Calculated properties

Measurements on TlInTe2 (I4/mcm) find a band gap of 0.86 eV (indirect).
Q: What does HSE06 give for tetragonal thallium indium ditelluride (I4/mcm, no. 140)?
A: The calculated bandgap is 1.17 eV.

Task: estimate the GW (G₀W₀@r2SCAN) result for Ba1 Ga1 K1 O3 (C2/m, no. 12).
Answer: calculated bandgap 4.23 eV